Calculated properties

Q: What does r2SCAN+rVV10 with independent particles and HSE06's gap, at long wavelengths give for Cl<sub>3</sub>I<sub>2</sub>Nb in P2<sub>1</sub> (gap: HSE06, wavelength: 589, thickness: 500)?
A: The independent-particle refractive index in the long-wavelength limit is 2.25 and the zero-frequency birefringence at the independent-particle level is 0.198.

Task: estimate the r2SCAN+rVV10 with independent particles and HSE06's gap, at long wavelengths result for NaNbTe2 in R3m (gap: HSE06, wavelength: 1064, thickness: 500).
Answer: independent-particle refractive index in the long-wavelength limit 3.65 and zero-frequency birefringence at the independent-particle level 0.847

Q: What does r2SCAN with independent particles and HSE06's gap, at long wavelengths give for Li3Al2Nb3O12 in R3 (gap: HSE06, wavelength: 589, thickness: 500)?
A: The independent-particle refractive index in the long-wavelength limit is 2.11 and the zero-frequency birefringence at the independent-particle level is 0.006.

Q: What does r2SCAN with independent particles and HSE06's gap, at long wavelengths give for sodium tetrafluoroaurate in I4/mcm (gap: HSE06, wavelength: 589, thickness: 500)?
A: The independent-particle refractive index in the long-wavelength limit is 1.63 and the zero-frequency birefringence at the independent-particle level is 0.109.

Task: estimate the r2SCAN with independent particles and HSE06's gap, at long wavelengths result for Br<sub>3</sub>Na<sub>4</sub>PZn in P6<sub>3</sub>/mmc (gap: HSE06, wavelength: 589, thickness: 500).
Answer: independent-particle refractive index in the long-wavelength limit 2.04 and zero-frequency birefringence at the independent-particle level 0.269

Q: What does r2SCAN with independent particles and r2SCAN's gap, at long wavelengths give for Ga<sub>6</sub>S<sub>7</sub> in P-3m1 (gap: own, wavelength: 1550, thickness: 500)?
A: The independent-particle refractive index in the long-wavelength limit is 2.54 and the zero-frequency birefringence at the independent-particle level is 0.011.

Task: estimate the r2SCAN with independent particles and G0W0's gap, at long wavelengths result for ordered K<sub>0.5</sub>Na<sub>0.5</sub>B<sub>5</sub>C in I4mm (gap: G0W0, wavelength: 1550, thickness: 500).
Answer: independent-particle refractive index in the long-wavelength limit 2.35 and zero-frequency birefringence at the independent-particle level 0.063

Task: estimate the r2SCAN with independent particles and HSE06's gap, at long wavelengths result for GaO<sub>3</sub>Rh in R-3 (gap: HSE06, wavelength: 589, thickness: 500).
Answer: independent-particle refractive index in the long-wavelength limit 2.38 and zero-frequency birefringence at the independent-particle level 0.051

Q: What does r2SCAN with independent particles and HSE06's gap, at long wavelengths give for germanium disulfide in Pnma (gap: HSE06, wavelength: 589, thickness: 500)?
A: The independent-particle refractive index in the long-wavelength limit is 2.32 and the zero-frequency birefringence at the independent-particle level is 0.033.
In the lab, GeS2 (amorphous) shows a refractive index of 2.2 (at 589 nm).

Task: estimate the r2SCAN+rVV10 with independent particles and HSE06's gap, at long wavelengths result for Sn<sub>5</sub>Sr<sub>13</sub>Te<sub>18</sub> in Cm (gap: HSE06, wavelength: 589, thickness: 500).
Answer: independent-particle refractive index in the long-wavelength limit 2.95 and zero-frequency birefringence at the independent-particle level 0.293

Q: What does r2SCAN with independent particles and HSE06's gap, at long wavelengths give for Cs<sub>2</sub>S<sub>6</sub>Sn<sub>3</sub> in C2/m (gap: HSE06, wavelength: 490, thickness: 500)?
A: The independent-particle refractive index in the long-wavelength limit is 2.60 and the zero-frequency birefringence at the independent-particle level is 0.402.

Task: estimate the r2SCAN+rVV10 with independent particles and r2SCAN+rVV10's gap, at long wavelengths result for Ba3Pb5S8 in R3m (gap: own, wavelength: 589, thickness: 500).
Answer: independent-particle refractive index in the long-wavelength limit 2.87 and zero-frequency birefringence at the independent-particle level 0.055

Q: What does r2SCAN+rVV10 with independent particles and HSE06's gap, at long wavelengths give for Br<sub>3</sub>CsIn in Fm-3m (gap: HSE06, wavelength: 589, thickness: 500)?
A: The independent-particle refractive index in the long-wavelength limit is 2.29 and the zero-frequency birefringence at the independent-particle level is 0.000.

Q: What does r2SCAN with independent particles and HSE06's gap, at long wavelengths give for Rb3BN2 in C2/c (gap: HSE06, wavelength: 589, thickness: 500)?
A: The independent-particle refractive index in the long-wavelength limit is 1.84 and the zero-frequency birefringence at the independent-particle level is 0.162.

Task: estimate the r2SCAN with independent particles and HSE06's gap, at long wavelengths result for BaCuInSe3 in Cmcm (gap: HSE06, wavelength: 589, thickness: 500).
Answer: independent-particle refractive index in the long-wavelength limit 2.95 and zero-frequency birefringence at the independent-particle level 0.047

Task: estimate the r2SCAN+rVV10 with independent particles and HSE06's gap, at long wavelengths result for HfNO<sub>2</sub>Y in R3m (gap: HSE06, wavelength: 589, thickness: 500).
Answer: independent-particle refractive index in the long-wavelength limit 2.16 and zero-frequency birefringence at the independent-particle level 0.116